When an Ir atom occupying an In lattice site in bixbyite In2O3 (charge +1, spin 1/2, on the In site with 6 O at a mean 2.18 Å, about Ci symmetry, nucleus: In with 6 O at 2.13 to 2.24 Å, 3.35 Å from the atom with the most spin, mean of 2 alike) is calculated with HSE06 (remark: the isotropic part lacks core polarization), the isotropic ¹¹⁵In hyperfine coupling a is -15.8 MHz and the axial ¹¹⁵In hyperfine coupling b (A∥ = a + 2b) is 0.32 MHz.

We ran HSE06 on an In antisite on the P site in zinc-blende InP (charge 0, spin 1, about C3v symmetry, nucleus: In with 4 P at 2.54 to 2.56 Å, 6.56 Å from the atom with the most spin, mean of 3 alike) (remark: the isotropic part lacks core polarization) and found that its isotropic ¹¹⁵In hyperfine coupling a is 15.2 MHz and its axial ¹¹⁵In hyperfine coupling b (A∥ = a + 2b) is 2.07 MHz.